DFT results

Q: What does r2SCAN with a full core hole give for an O atom (neighbours Zn at 1.85 Å (which has 3 O), Ga at 1.85 Å (4 O), Zn at 2.00 Å (4 O), Zn at 2.40 Å (4 O); 3.93 Å from the defect) at an O vacancy (charge +2; the missing O was bonded to 1 In and 3 Zn; nearest metals Zn at 2.2 Å, In at 2.3 Å, Zn at 2.3 Å, Zn at 2.9 Å and Zn at 3.7 Å) in amorphous indium gallium zinc oxide with an atomic ratio of In:Ga:Zn = 5:1:6 (remark: such values missed their lab check; a learned potential made the glass; includes a lasting rearrangement of the glass)?
A: The defect-induced shift of the same atom's O K-edge onset is 0.19 eV and the O K-edge NEXAFS centroid shift referenced to the same atom without the defect is -0.20 eV.

Q: What does LAK with a full core hole on r2SCAN geometries give for an O atom (neighbours Ga at 1.88 Å (which has 4 O), In at 2.10 Å (6 O), In at 2.25 Å (5 O), Zn at 2.44 Å (5 O); 3.33 Å from the defect) at an O vacancy (charge +2; the missing O was bonded to 3 In and 1 Ga; nearest metals Ga at 2.0 Å, In at 2.3 Å, In at 2.4 Å, In at 2.9 Å and In at 3.5 Å) in amorphous In-Ga-Zn oxide (In:Ga:Zn = 10:1:1) (remark: such values missed their lab check; a learned potential made the glass; includes a lasting rearrangement of the glass)?
A: The defect-induced shift of the same atom's O K-edge onset is -0.77 eV and the O K-edge NEXAFS centroid shift referenced to the same atom without the defect is -0.47 eV.

Task: estimate the r2SCAN with half a core hole result for an O atom (neighbours Ga at 1.83 Å (which has 4 O), Ga at 1.84 Å (4 O), Zn at 1.94 Å (4 O); 2.25 Å from the defect) at an O vacancy (charge 0; the missing O was bonded to 2 Ga and 1 Zn; nearest metals Ga at 1.4 Å, Ga at 1.7 Å, Zn at 2.3 Å, Ga at 3.1 Å and Ga at 3.1 Å) in a-Ga-Zn-O (cation ratio Ga:Zn = 2:1) (remark: such values missed their lab check; a learned potential made the glass).
Answer: defect-induced shift of the same atom's O K-edge onset 0.32 eV and O K-edge NEXAFS centroid shift referenced to the same atom without the defect 0.12 eV

Task: estimate the r2SCAN with half a core hole result for an O atom (neighbours Ga at 1.80 Å (which has 5 O), Zn at 2.00 Å (5 O), In at 2.12 Å (5 O); 3.04 Å from the defect) at an O vacancy (charge +2; the missing O was bonded to 2 Ga and 1 Zn; nearest metals Ga at 1.9 Å, Zn at 2.1 Å, Ga at 2.6 Å, Ga at 3.2 Å and Zn at 3.3 Å) in amorphous indium gallium zinc oxide with an atomic ratio of In:Ga:Zn = 1:3:2 (remark: such values missed their lab check; a learned potential made the glass).
Answer: defect-induced shift of the same atom's O K-edge onset -0.94 eV and O K-edge NEXAFS centroid shift referenced to the same atom without the defect -0.06 eV

Task: estimate the r2SCAN with a full core hole result for an O atom (neighbours Ga at 1.82 Å (which has 4 O), Ga at 1.89 Å (4 O), Ga at 2.12 Å (5 O); 2.59 Å from the defect) at an O vacancy (charge 0; the missing O was bonded to 3 Ga; nearest metals Ga at 1.4 Å, Ga at 1.7 Å, Ga at 2.1 Å, Ga at 3.1 Å and Ga at 3.6 Å) in a-In-Ga-O (cation ratio In:Ga = 1:5) (remark: such values missed their lab check; a learned potential made the glass).
Answer: defect-induced shift of the same atom's O K-edge onset -1.32 eV and O K-edge NEXAFS centroid shift referenced to the same atom without the defect -0.01 eV

Task: estimate the LAK with a full core hole on r2SCAN geometries result for an O atom (neighbours Ga at 1.96 Å (which has 4 O), In at 2.19 Å (5 O), In at 2.21 Å (5 O), In at 2.25 Å (5 O); 2.71 Å from the defect) at an O vacancy (charge +2; the missing O was bonded to 2 In, 1 Ga and 1 Zn; nearest metals Ga at 2.1 Å, In at 2.2 Å, In at 2.7 Å, Zn at 2.9 Å and Ga at 3.1 Å) in amorphous InGaZnO4 of low density (4.75 g/cm³) (remark: such values missed their lab check; a learned potential made the glass; includes a lasting rearrangement of the glass).
Answer: defect-induced shift of the same atom's O K-edge onset 0.12 eV and O K-edge NEXAFS centroid shift referenced to the same atom without the defect 0.01 eV

Task: estimate the r2SCAN with a full core hole result for an O atom (neighbours In at 2.06 Å (which has 4 O), In at 2.10 Å (5 O), In at 2.21 Å (6 O); 2.65 Å from the defect) at an O vacancy (charge +2; the missing O was bonded to 3 In; nearest metals In at 2.1 Å, In at 2.2 Å, In at 2.5 Å, In at 3.4 Å and In at 3.8 Å) in amorphous form of In<sub>2</sub>O<sub>3</sub> (remark: such values missed their lab check; a learned potential made the glass).
Answer: defect-induced shift of the same atom's O K-edge onset -0.60 eV and O K-edge NEXAFS centroid shift referenced to the same atom without the defect 0.06 eV